According to r2SCAN, VTa8 (I4/mmm) (on the lattice of VMo8) has an average nearest-neighbor distance of 2.679 angstrom and an avg. NN distance at the Ta site (8 neighbors) of 2.720 angstrom.

According to evGW0@r²SCAN, In2Al2BP5 (No. 8) (under biaxial strain of -2.4% in the (010) plane) has a calculated E_gap of 1.44 eV.